Computed values

CdAsP in I2_12_12_1 was studied in the RPA on formation and cohesion (on r2SCAN's orbitals), where its cohesive energy by the RPA equals 2.49 eV per atom. Ba4AsS2 in Cmcm (spin polarisation off) was studied in r2SCAN, where its formation energy equals -1.79 eV per atom. zirconium vanadium carbide (ZrV3C) in Pnma was studied in r2SCAN, where its shear modulus equals 95 GPa and its Young's modulus equals 246 GPa. InGeSe in R-3m was studied in HSE06, where its calculated least direct gap equals 0.75 eV and its calculated band gap with spin-orbit coupling equals 0.72 eV. Within r2SCAN+rVV10, scandium indium telluride (ScInTe3) in R3m is found to have a shear modulus of 17 GPa and a Young's modulus of 42 GPa. Within r2SCAN, the (21-31) surface of zirconium aluminum nitride (Zr5Al3N) in P6_3/mcm is found to have a surface energy of 1.91 J/m². Within HSE06, lanthanum cobalt oxide (LaCoO3) in C2/c is found to have a calculated band gap of 2.39 eV. In experiments on LaCoO3 (perovskite, R-3c), the band gap is 0.5 eV (low-spin state, t2g to eg gap). Mn4Fe2Ga3 in I4/mmm was studied in r2SCAN, where its density equals 7.32 g/cm³, its energy above competing phases equals 78 meV/atom, its cohesive energy equals 3.52 eV/atom and its states at Fermi level equals 0.69 per eV per atom.